According to TPSSh, Mn3Al3Si2Ge (#42) (remark: doubtful: it includes the strain energy of another functional's geometry) has an excess enthalpy over a mechanical mixture of I4mm MnAlSi and I4mm MnAlGe of 8.281 meV/atom. According to SCAN, Ga6PAs4Sb (Pmm2) has a calculated width of the largest electronic gap close to EF of 0.476 eV and a calculated gap between the highest occupied and lowest unoccupied levels of 0.476 eV. At the MACE-MPA-0 (machine-learned potential) level, Fe2Hf3Si4 (C2/m) shows a formation energy of -0.72 eV per atom. At the DFT-r2SCAN level, the neutral platinum vacancy (VPt) in Fe2PtPdNi4 (#123) (32-site supercell) shows an average displacement of first-nearest-neighbor atoms away from the defect site of -0.058 angstrom and a maximum change in position of a host atom of 0.098 angstrom. At the DFT-PBEsol level, the (111) cadmium oxide surface (#223) (film thickness 5.4 Å) shows a surface energy γ of 0.60 J m⁻². Measurements on CdO (Fm-3m) find a mean surface energy of 0.5 J/m² (rough surface enthalpy from heat of dissolution of powder, heat of solution calorimetry). According to r2SCAN+D3(BJ)+SOC, the (100) surface of TaB2 (I41/amd) (9.5 Å film) has a calculated electronic band gap of 0.00 eV. When bulk TaB2 (P6/mmm) is measured, the band gap is 0 eV (metallic, no gap). According to DFT-HSE06, Be2SnSiSb4 (#82) has a formation energy of 0.00 eV per atom. At the DFT-PBEsol level, the (010) SrMn2F6 surface (#12) (film thickness 8.1 Å) (remark: not the ground state) shows an electron affinity of 2.38 eV. According to DFT-PBEsol, the neutral lead self-interstitial (Pb_i) in Pb3Sn2S4Se (#44) (30-site supercell) has a calculated gap between the highest occupied and lowest unoccupied levels of 0.000 eV. According to DFT (LDA), neutral tellurium on the antimony site (TeSb) in Y8SnSb3Te4 (#166) (32-atom cell, chemical potentials of the pure elements) (remark: doubtful: it includes the strain energy of another functional's geometry) has an energy of formation of -0.29 eV. According to DFT-HSE06, tantalum at the thorium position (TaTh) in Rb2Li2ThO4 (#12) (25% Ta-doped) has a largest local magnetic moment (spin contribution) of 0.293 μB. According to DFT-r2SCAN, the (110) IrCoPtAl surface (#99) (film thickness 3.9 Å) has a work function Φ of 4.85 eV.